Simulation summary

1. Cd3BeS4 [#121]: PBEsol, with HSE06's band energies acoustic phonons' share of the electrons' resistance, to the nearest 5% 0.00 %, momentum relaxation time of electrons 40 fs, electron mobility from full matrix elements, along the best axis 320 cm²/(V s), size of the Seebeck coefficient with 10¹⁸ electrons per cm³, by that model 260 μV/K, electrons' density-of-states mass on HSE06's bands 0.21 mₑ, electron mobility in the basal plane, where the crystal is tetragonal, trigonal or hexagonal 320 cm²/(V s)